r2SCAN+rVV10 gives fluorinated m-HfO2(-111) (18.3 F/nm²) with adsorbed W(CO)6 (adsorbed without dissociation, 0.76/nm²) (remark: the surface is metastable, as it has a lower form; a bond of the surface opens) a deformation energy of the surface of 0.34 eV, a deformation energy of the adsorbate of 0.08 eV, an interaction energy of the deformed adsorbate and surface of -1.14 eV and a nonlocal dispersion term of the adsorption energy of -0.48 eV.
DFT (PBEsol) gives the band of the antisymmetric Mo-Cl stretch of Cl bonded to Mo (the higher in wavenumber of 2 such; one mode per cell) at the reacting site before the step O-MoCl4* + NH3 → O-MoCl3(NH2)* + HCl (earlier: MoCl5 binds at O-H and loses Cl as HCl) on hydroxylated α-cristobalite SiO2(101) (single silanols, 4.9 OH/nm²) (cell area 1.6 nm²) a mean length of the stretching bonds of 2.236 Å.
RPBE//rev-vdW-DF2 predicts that the surface reaction Si(CH3)(OC(CH3)(CHC(CH3)(O)))(ads) → SiOC(CH3)(CHC(CH3)(O))(ads) + CH3(ads) on Ni(111) has an activation barrier from the adsorbed reactant of 1.46 eV.
rev-vdW-DF2 on r2SCAN+rVV10 geometries gives the reaction Y-O + H2O → Y-OH + H-O of one molecule with one Y-O bond in amorphous Y2Si2O7 (at one 2.37 Å bond picked as typical, with the attacked Y bonded to 7 O, and the leaving O to 1 Si and 2 Y at angles of 87° and 129° to the bond) (remark: barely checked against measurements; a learned potential made the glass; other bonds change too; probably about 0.2 eV too low, to judge by coupled cluster on molecules; the search is unsure in glasses with a metal; next to no barrier is left with zero-point energy; the attacked bond doesn't fully break) an activation barrier (from the molecule's lowest state beside the bond) of 0.05 eV.
optB88-vdW//rev-vdW-DF2 predicts that an adlayer of N(CH3)2 on Si-terminated TaSi2(10-12) (1.53 nm² cell) (remark: not checked against measurements; the surface itself rearranges; a forced packing, past saturation) has a mean formation energy per adsorbate (6.5 per nm², against CH4(g), NH3(g) and H2(g)) of 1.76 eV.
DFT (PBEsol) gives Mg-Zr co-doped wurtzite GaN with 8.33% Mg and 8.33% Zr on the cation sites ((0001) film, +2% biaxial strain, one Ga40Mg4Zr4N48 SQS, single-domain) (remark: the same calculation in r2SCAN+rVV10 missed its lab check) a piezoelectric constant d33,f of a clamped film (along its normal) of 5.88 pm/V.
PBE0-D3(BJ)//ωB97X-D3(BJ) predicts that the gas-phase dissociative ionization e⁻ + MgCl(OtBu) → Mg(OtBu) + Cl⁺ + 2 e⁻ (remark: not checked against measurements) has a thermochemical threshold energy at 0 K of 17.63 eV.
rev-vdW-DF2 predicts that the reaction RuO(tmm)* → Ru(tmm)* + O* on Ru(10-15) (tmm: trimethylenemethane) (remark: this method puts whole depositions too far uphill) has a reaction energy (each species adsorbed separately) of -0.03 eV.
r2SCAN meta-GGA predicts that an O atom (bonded to 2 In, 1 Ga and 1 Zn; 3.46 Å from the defect) at an O vacancy holding one H (charge +1; as H on metal; the missing O was bonded to 2 In and 2 Zn; nearest metals Zn at 2.0 Å, In at 2.2 Å, In at 2.2 Å, Zn at 2.5 Å and Zn at 3.5 Å) in a-InGaZnO (In:Ga:Zn = 2:1:1) (remark: such values missed their lab check; a learned potential made the glass) has a quadrupole coupling C_Q of ¹⁷O of -3.53 MHz and a field-gradient asymmetry η of 0.67.
r2SCAN+rVV10 gives a regular Al-O bond near the interface of Al2O3 on Ge(001) (0.9 Å into the amorphous Al2O3 from interface 1, the upper (001) face of Ge against Al2O3, total charge 0, reaction: Al-O + H2 → Al-H + H-O) (remark: one path at one site in one model; the end is hardly a minimum; not checked against measurements) an energy of the final state relative to the neutral site alone and H2 in the gas of 2.22 eV.
PBE0-D3(BJ)//ωB97X-D3(BJ) gives the dissociative attachment of a free electron to AsO2Cl (gas phase, products AsO2⁻ and Cl) (remark: not checked against measurements) a thermochemical threshold energy at 0 K of -0.77 eV.
BEEF-vdW on rescaled rev-vdW-DF2 geometries gives subsurface B interstitial in Ta(110) (energetically most favourable site 2.15–4.3 Å into the slab, at 1.6 B atoms per square nanometre) (remark: the same calculation in rev-vdW-DF2 missed its lab check on pure metals) an absorption energy (B taken from gaseous BH3 minus 3/2 H2, negative if exothermic) of -0.84 eV and an energy relative to B on the surface of 0.13 eV.
RPBE//rev-vdW-DF2 predicts that the dissociation of adsorbed Ru(CO)4 into adsorbed Ru(CO)3 and adsorbed CO on the Ru/Si-terminated (110) surface of CsCl-type RuSi (remark: this method puts whole depositions too far uphill) has a reaction energy (each species adsorbed separately) of -0.40 eV.
ωB97M-V/C-PCM//B3LYP-D4 gives HF2⁻-mediated Si–O bond scission in the SiO2 model cluster SiF3-OSi(OH)2F in water (associative attack at 1 molar etchant, with 3 more water molecules included explicitly) (remark: this method missed its lab check) a Gibbs energy of the reactant complex relative to the separated reactants (25 °C) of -1.1 kJ/mol, a Gibbs energy of the first transition state relative to the separated reactants (Si-F forms and H transfer, 25 °C) of 4.8 kJ/mol, a Gibbs energy of the first intermediate relative to the separated reactants (adduct, 25 °C) of -34.8 kJ/mol, a Gibbs energy of the second transition state relative to the separated reactants (Si-F forms and H transfer, 25 °C) of -10.0 kJ/mol, a Gibbs energy of the second intermediate relative to the separated reactants (adduct, 25 °C) of -33.0 kJ/mol and a Gibbs energy of the third intermediate relative to the separated reactants (adduct, 25 °C) of -48.5 kJ/mol.
LAK on r2SCAN geometries gives an O atom (bonded to 2 In, 1 Ga and 1 Zn; 3.85 Å from the defect) at interstitial H (charge -1; as H on metal; nearest metals Zn at 1.7 Å, Ga at 1.7 Å, Zn at 2.9 Å, Zn at 3.0 Å and In at 3.3 Å) in a-InGaZnO (In:Ga:Zn = 1:1:2) (remark: such values missed their lab check; a learned potential made the glass; usually not the lowest form at this charge; includes a lasting rearrangement of the glass) a quadrupole coupling C_Q of ¹⁷O of 2.83 MHz.
B3LYP-D4/C-PCM with no outer waters predicts that aqueous [Bi(H2PO4)(OH)(H2O)4]⁺ (pentagonal pyramidal, singlet, ligand bound by 1 phosphoryl O, protonated at phosphoryl O ×2; ligand, in any protonation state: phosphate) has a bond length from Bi to the ligand's phosphoryl O of 2.326 Å, a bond length from Bi to hydroxide of 2.145 Å, a shortest bond length from Bi to water of 2.485 Å and a longest bond length from Bi to water of 2.603 Å.